Computed values

[r²SCAN+D3(BJ)] Hf₂PtS₆ (P3̄m1), -2% uniaxial strain along [11-20] (remark: without LO-TO splitting): highest zone-center phonon = 346 cm⁻¹
[BLYP] AgCu₂VSe₄ (P4̄2m): volume = 27.6 Å³ per atom
[r²SCAN+rVV10] CoCuZnAl (Cmm2): density of states within about 0.4 eV of the Fermi level = 0.351 states/eV per atom, spin polarisation near the Fermi level = -2.76 %, largest spin moment on one atom = 0.882 μB
[optB88-vdW] AlGeP (R3m): hole mass (harmonic mean over directions) = 0.168 m_e
[r2SCAN] CsCl-type ruthenium aluminide (remark: without LO-TO splitting): highest zone-center phonon = 323 cm⁻¹
[sX-LDA] Hf₂Ta₃Rh (R3̄m): density of states within about 0.2 eV of the Fermi level = 0.431 states/eV per atom
[r2SCAN] AgAuAl₂O₄ (P6̄m2), at 2.5 GPa: calculated band gap = 0.79 eV
[PBEsol] NaLi₂BiI₆ (R3), +1.5% biaxial strain in the (0001) plane: volume = 34.9 Å³ per atom
[HSE12] Ti₂AlAg (P4/mmm): volume = 16.4 Å³ per atom
[HSE03+SOC] Ta₄CoSi (I422), +1.6% uniaxial strain along [110]: calculated band gap = 0.00 eV
[MS1] SrZrSe2 (P63/mmc): formation energy = -1.53 eV per atom
[HSE06] InAl4PSb4 (I-4): formation energy = -0.33 eV per atom